Computed values

Compound	Symmetry	Case	Method	Calculated bandgap [eV]
HgGeS	P3m1, No. 156	-2.4% (0001) biaxial strain	BEEF-vdW	1.4
Au2AsPO8	C2	+3.6% uniaxial strain along [010], other dimensions held	hybrid DFT (HSE06)	3.5
SrO₂	C2/c, No. 15	-	hybrid DFT (HSE06)	5.1
Sb₄S₃SeTe₂	R3m, No. 160	applied [112̄0]–[11̄00] shear of +5.4%	HSE06+D3(BJ)	0.2
LaAlTe2	Pm	-3.6% uniaxial strain along [001]	r²SCAN+SOC	0.6
Ir4Bi4TeSe3	R3	-	hybrid DFT (HSE06)	1.0
FeIr₄	R3̄m, No. 166	-	hybrid DFT (HSE06)	0.0
Ti₃TaZn₂	P3̄m1, No. 164	-	WC	0.0